Relaxed structures from a DFT study of gaseous Hf(NHtBu)(OMe)3; name: (tert-butylamido)trimethoxohafnium

They can include metastable forms and fragments. An ion may have rearranged or come apart. Learned potentials proposed many of the starting structures.

The neutral form of Hf(NHtBu)(OMe)3 (7 C, 19 H, 1 Hf, 1 N and 3 O atoms, singlet), relaxed in ωB97X-D3(BJ):
31
pbc="F F F"
Hf -0.925 -0.319 0.738
C 1.462 -0.398 -1.361
C 1.361 1.076 -0.945
C 2.688 1.523 -0.314
C 1.054 1.937 -2.18
N 0.274 1.188 0.031
H 1.682 -1.035 -0.488
H 0.518 -0.74 -1.818
H 2.264 -0.553 -2.098
H 3.524 1.443 -1.028
H 2.917 0.904 0.567
H 2.622 2.573 0.016
H 1.855 1.866 -2.933
H 0.107 1.616 -2.641
H 0.95 2.997 -1.894
H 0.161 2.144 0.345
C -2.485 -1.658 -1.871
O -1.91 -1.146 -0.713
H -1.869 -1.422 -2.759
H -2.585 -2.757 -1.81
H -3.491 -1.233 -2.035
C 1.044 -2.57 2.186
O 0.133 -1.671 1.639
H 0.728 -3.612 2.003
H 1.134 -2.427 3.277
H 2.049 -2.436 1.743
C -3.083 0.953 2.897
O -2.115 0.568 1.971
H -3.022 2.038 3.092
H -4.098 0.728 2.525
H -2.944 0.425 3.857

The cation of Hf(NHtBu)(OMe)3 (7 C, 19 H, 1 Hf, 1 N and 3 O atoms, charge +1, doublet), relaxed in ωB97X-D3(BJ):
31
pbc="F F F"
Hf -0.934 -0.473 0.71
C 1.595 -0.3 -1.368
C 1.422 1.161 -0.954
C 2.701 1.724 -0.299
C 1.005 2.044 -2.155
N 0.353 1.252 0.018
H 1.876 -0.925 -0.506
H 0.67 -0.697 -1.819
H 2.391 -0.394 -2.12
H 3.521 1.676 -1.031
H 2.987 1.132 0.582
H 2.571 2.776 0.001
H 1.804 2 -2.909
H 0.074 1.677 -2.611
H 0.871 3.094 -1.855
H 0.237 2.212 0.352
C -2.569 -1.733 -1.869
O -1.805 -1.119 -0.852
H -2.032 -1.666 -2.828
H -2.734 -2.794 -1.629
H -3.543 -1.23 -1.968
C 0.961 -2.719 2.218
O 0.258 -1.699 1.54
H 0.467 -3.69 2.057
H 0.992 -2.505 3.297
H 1.992 -2.778 1.834
C -3.067 0.811 2.872
O -2.103 0.387 1.929
H -2.967 1.894 3.039
H -4.08 0.598 2.497
H -2.915 0.286 3.827

The anion of Hf(NHtBu)(OMe)3 (7 C, 19 H, 1 Hf, 1 N and 3 O atoms, charge -1, doublet), relaxed in ωB97X-D3(BJ):
31
pbc="F F F"
Hf -0.778 -0.421 1.207
C 2.21 2.062 -1.03
C 0.975 1.146 -1.063
C -0.079 1.747 -2.013
C 1.393 -0.238 -1.586
N 0.428 1.004 0.283
H 1.937 3.064 -0.657
H 2.977 1.642 -0.358
H 2.652 2.182 -2.034
H 0.302 1.843 -3.047
H -0.386 2.744 -1.657
H -0.972 1.104 -2.021
H 1.809 -0.173 -2.607
H 2.152 -0.679 -0.921
H 0.523 -0.912 -1.605
H 0.692 1.779 0.879
C -2.651 -1.346 -1.355
O -1.634 -1.105 -0.452
H -3.593 -0.845 -1.054
H -2.385 -0.981 -2.37
H -2.866 -2.432 -1.444
C 0.503 -3.234 0.807
O 0.168 -2.136 1.592
H -0.146 -3.321 -0.087
H 0.409 -4.177 1.385
H 1.553 -3.172 0.451
C -1.05 0.985 4.18
O -0.633 0.433 2.984
H -0.735 0.362 5.043
H -0.621 1.997 4.329
H -2.154 1.081 4.221

The neutral form of Hf(NHtBu)(OMe)2 (6 C, 16 H, 1 Hf, 1 N and 2 O atoms, doublet), relaxed in ωB97X-D3(BJ):
26
pbc="F F F"
Hf 1.252 0.747 0.009
C -2.924 0.117 -0.17
C -1.663 -0.587 0.352
C -2.011 -1.428 1.59
C -1.09 -1.495 -0.742
N -0.642 0.408 0.696
H -2.685 0.719 -1.06
H -3.335 0.793 0.598
H -3.709 -0.61 -0.437
H -2.402 -0.784 2.396
H -1.112 -1.939 1.97
H -2.777 -2.185 1.359
H -0.829 -0.91 -1.64
H -0.18 -2.008 -0.388
H -1.82 -2.265 -1.038
H -0.993 1.026 1.423
C 2.91 3.265 1.393
O 2.117 2.233 0.886
H 3.891 2.881 1.725
H 2.418 3.744 2.257
H 3.084 4.038 0.625
C 2.517 -1.177 -2.392
O 2.014 -0.352 -1.386
H 1.775 -1.947 -2.674
H 3.434 -1.692 -2.056
H 2.764 -0.591 -3.294

The cation of Hf(NHtBu)(OMe)2 (6 C, 16 H, 1 Hf, 1 N and 2 O atoms, charge +1, singlet), relaxed in ωB97X-D3(BJ):
26
pbc="F F F"
Hf 1.089 0.236 0.168
C -2.324 -0.77 -0.881
C -1.52 -0.623 0.415
C -2.415 -0.77 1.651
C -0.438 -1.744 0.47
N -0.819 0.683 0.472
H -1.67 -0.671 -1.762
H -3.086 0.022 -0.936
H -2.839 -1.742 -0.93
H -3.169 0.031 1.66
H -1.826 -0.694 2.578
H -2.947 -1.734 1.644
H 0.156 -1.857 -0.468
H 0.216 -1.667 1.376
H -0.901 -2.733 0.585
H -1.437 1.465 0.629
C 3.16 2.286 1.695
O 2.247 1.348 1.149
H 3.871 1.765 2.353
H 2.609 3.037 2.28
H 3.712 2.784 0.884
C 1.67 0.278 -3.067
O 1.535 0.125 -1.664
H 2.061 -0.656 -3.498
H 2.372 1.096 -3.286
H 0.691 0.506 -3.516

The anion of Hf(NHtBu)(OMe)2 (6 C, 16 H, 1 Hf, 1 N and 2 O atoms, charge -1, singlet), relaxed in ωB97X-D3(BJ):
26
pbc="F F F"
Hf 1.388 0.731 -0.066
C -2.868 0.193 -0.164
C -1.616 -0.558 0.328
C -1.97 -1.357 1.596
C -1.151 -1.53 -0.765
N -0.539 0.38 0.606
H -2.624 0.766 -1.071
H -3.213 0.907 0.604
H -3.7 -0.499 -0.387
H -2.297 -0.675 2.401
H -1.081 -1.899 1.954
H -2.784 -2.082 1.411
H -0.886 -0.978 -1.681
H -0.251 -2.073 -0.436
H -1.942 -2.261 -1.005
H -0.823 1.037 1.328
C 2.789 3.285 1.506
O 2.031 2.26 0.975
H 3.721 2.904 1.972
H 2.228 3.835 2.29
H 3.08 4.021 0.73
C 2.516 -1.299 -2.448
O 1.962 -0.507 -1.465
H 1.806 -2.086 -2.776
H 3.434 -1.809 -2.092
H 2.788 -0.705 -3.344
